Computed values

* Al in place of an interfacial Sc atom in the Al₃Sc(111)/Ti(0001) coincidence cell, 1 antisite/0.87 nm², supercell matching 1:4 surface cells, rotation θ = 0°, ε(Ti) = -1.6%, -1.6%: RPBE (remark: the same calculation in r2SCAN missed its lab check; an idealized interface, with no sites tried inside the Ti; the conductor would break within itself first) antisite-induced change in work of separation (Rice–Wang, per atom, antisite on the Ti fracture surface, negative if embrittling) 1.45 eV
* (101)-oriented α-cristobalite SiO₂ with a single-silanol surface concentration of 4.9 × 10¹⁴ cm⁻², surface O atom (bonded to 2 Si; 2.9 Å below the surface's top heavy atom; one of 8 alike): HSE06 ΔSCF on r2SCAN+rVV10 geometries (remark: its lab check passed, but had no case like this) O 1s binding energy (referenced to the vacuum level, calibrated to one measured line) 537.95 eV
* Mo_i in amorphous Zr₂Al₂O₇, in charge state +5, EF = (E_VBM + E_CBM)/2, averaged over the most favourable site per cell: r2SCAN (remark: not checked against measurements; a learned potential made the glass) solution energy relative to bulk Mo 2.28 eV, insertion energy relative to an isolated Mo atom -3.33 eV
* a Zn vacancy with added H near the interface of amorphous HfO2 on amorphous InGaZn4O7, 2.2 Å into the amorphous InGaZn4O7 from interface 1: TASK (remark: one site in one model; a metastable level in HSE06; the glass itself may hold the carrier; the passivant doesn't stay bonded at the defect; the defect moves or rebonds away from this site; includes a wider rearrangement of the stack; its depth differs with its charge; the same calculation in HSE06 missed its lab check) +1/-1 trap level above the valence band edge of amorphous InGaZn₄O₇ 0.37 eV
* substitutional In on the Ta site in amorphous Ru₅₀Ta₅₀, mean across local environments, one per site: r2SCAN (remark: this method missed its lab check; a learned potential made the glass; only 2 sites gave a value; sites were chosen for an easy hop of the host's atom) excess activation energy of vacancy-mediated hopping over Ta's own (hop barrier difference less vacancy binding) -0.69 eV
* hydrogenated amorphous silicon carbonitride (SiCN:H) with 39% H (modelled as Si36N22C28H54), reaction Si-CH3 + HCl → Si-Cl + CH4 of one molecule with one Si-CH3 bond, at one 1.86 Å bond picked as typical, with the attacked Si bonded to 2 N and 2 C, and the leaving C to 3 H and 1 Si at angles of 110°, 110° and 113° to the bond, at the transition state: r2SCAN+rVV10 (remark: the glass is a bond-switching model; the highest of 2 saddles; a higher saddle may lie on the way) imaginary frequency (rest of the glass fixed) 183 cm⁻¹, distance of the departing carbon atom from the attacked silicon atom 2.20 Å, interatomic distance from the attacked Si center to the Cl of the reacting molecule 3.86 Å, distance between the attacking molecule's chlorine and the transferring hydrogen 1.97 Å, distance between the leaving-group carbon and the transferring hydrogen 1.19 Å
* hydroxylated monoclinic HfO₂ (1̄11) facet with 2.3 terminal OH and 2.3 μ-OH groups per nm², surface Hf atom (bonded to 6 O, and to Cl of the adsorbate; 1.6 Å below the adsorbate-free surface's top heavy atom; one of 2 alike) beside reacted SOCl2 (split into ClOS (on Hf and O) and Cl (on Hf)), surface concentration Γ = 0.76 nm⁻²: r2SCAN+rVV10 (remark: other products may be lower) shortest Hf–O bond 2.05 Å, d_max(Hf–O) 2.21 Å, interatomic distance of the Hf-Cl bond (substrate to adsorbate) 2.72 Å
* dissociative ionization of gaseous V(NH₂) by electron impact yielding V⁺ + NH₂ + 2 e⁻: ωB97M-V//ωB97X-D3(BJ) (remark: not checked against measurements) thermodynamic threshold energy at 0 K 9.95 eV